First-principles data

* ThSrK2Se4 (P2/m), neutral O interstitial defect, pure-element reservoirs, 32-atom supercell: hybrid DFT (HSE06) defect formation enthalpy ΔHf -1.2 eV
* Cu6Ni4ZrHf (Immm): MACE-MPA-0 (machine-learned potential) E_form -0.2 eV per atom
* Sn2ZnNiPt2La3 (Amm2): DFT (PBEsol) E_form -0.9 eV per atom
* trirutile-type NiSb2O6, (100) face, 7.0 Å thick film: hybrid DFT (HSE06) ionization potential 8.7 eV
* MgCN2 (R-3m), Mg-site W, 1-in-13 replacement: LC-ωPBE (remark: doubtful: the run may have ended in a false, metastable or unconverged electronic or spin state) theoretical maximum gap around the Fermi energy 2.929 eV, theoretical energy separation between the highest filled and lowest empty states 0.000 eV
* Au7Pd2 (P-31m): revTPSS electronic DOS in a window of about ±0.4 eV centered on the Fermi energy 0.392 states/eV per atom
* Mn3V2Ta (P4/mmm), neutral B interstitial defect, supercell of 24 atoms: r²SCAN+rVV10 electronic DOS in a window of about ±0.4 eV centered on the Fermi energy 0.457 states/eV per atom
* Hg3S2Se (Cmc21), (010) face, 3.6 Å thick film: hybrid DFT (HSE06) theoretical electronic band gap 1.7 eV
* CuMgSb (P63mc), (10-10) face, 3.7 Å thick film: hybrid DFT (HSE06) (remark: doubtful: it includes the strain energy of another functional's geometry) surface energy σ 0.8 J m-2
* Pd3Pt4Mn (I4/mmm), neutral Pt antisite on the Mn site, supercell of 32 atoms: DFT (r2SCAN) electronic DOS in a window of about ±0.4 eV centered on the Fermi energy 1.101 states/eV per atom, electron spin polarization in an energy window around EF -5.62 %, maximum site-projected spin moment 4.206 μB
* LaGaN2 (P3121): RS-DDH theoretical electronic band gap 3.7 eV
* In3Zr5 (Fmmm), (110) face, 7.6 Å thick film: DFT (r2SCAN) ⟨dNN⟩ 3.049 Å, slab thickness d between the centres of the outermost atoms 5.392 Å, shortest interatomic contact 3.003 Å